Simulation summary

r2SCAN meta-GGA predicts that Zr15IrSi16 (C2) has a volume per atom of 17.4 A^3/atom.
r2SCAN meta-GGA gives Y2O2(TeO3) (P21/c) a net magnetic moment μ of 0.00 μB/atom.
r2SCAN meta-GGA gives a Se interstitial defect (Seᵢ) in ZrGe₂ (Cmcm, #63) (remark: sensitive to the k-mesh, with the framework broken) a binding energy of an extra selenium atom to the host lattice of -4.52 eV.
r2SCAN meta-GGA gives Ta₂₄W₇Sb (Fmmm, #69) a bulk modulus B0 of 219 GPa.
r2SCAN meta-GGA gives Hf3CuN (Cmcm) a volume per atom of 15.8 A^3/atom.
r2SCAN meta-GGA gives Pd₅Ag₂Bi (I4/mmm, #139) a D_calc of 11.99 g/cm3, an energy above the lowest-energy combination of other phases of -7 meV per atom, an atomization energy per atom of 3.73 eV atom⁻¹ and an electronic density of states at the Fermi level N(EF) of 0.43 per eV per atom.
r2SCAN meta-GGA predicts that Pt₂Ag (P-3m1, #164) has a volume per atom of 15.8 A^3/atom.
r2SCAN meta-GGA predicts that MgB4 (Pnma) has a modulus of rigidity (G) of 120 GPa and a modulus of elasticity of 289 GPa.